First-principles data

At the r²SCAN+rVV10//rev-vdW-DF2 level, HCO(ads) on F-precovered Ir(111) with an F areal density of 13.6 × 10^14 cm⁻² (lateral cell area: 1.03 nm²) (remark: the same calculation in rev-vdW-DF2 missed its lab check on clean surfaces) shows a formation energy referenced to gas-phase CH4, H2O and H2 of 0.72 eV and a ΔΔE_ads vs. clean surface (positive = weaker binding) of -0.46 eV.
At the optB88-vdW//rev-vdW-DF2 level, C* on Mo(110) with 7.1 pre-adsorbed CO* per nm² (lateral cell area: 1.12 nm²) (remark: the same calculation in rev-vdW-DF2 missed its lab check on clean surfaces; the layer rearranges into a higher form than its reference, and a lower one may exist) shows a formation energy relative to CH4(g) and H2(g) of 1.10 eV and a ΔΔE_ads vs. clean surface (positive = weaker binding) of 0.18 eV.
According to rev-vdW-DF2, Ru(CO) adsorbed on Ru(0001) precovered with 9.8 CO per nm² (1.02 nm² cell) (remark: this method missed its lab check on clean surfaces; an adsorbed state may be short-lived) has an E_f (vs. Ru(s), CH4(g), H2O(g), H2(g)) of 3.27 eV and a ΔΔE_ads vs. clean surface (positive = weaker binding) of 1.02 eV.
At the RPBE//rev-vdW-DF2 level, N(CH3)2 on a ScSi(010) surface terminated by both Sc and Si atoms (indexed with c < a < b) (remark: the same calculation in rev-vdW-DF2 missed its lab check) shows a formation energy referenced to gas-phase CH4, NH3 and H2 of 1.65 eV.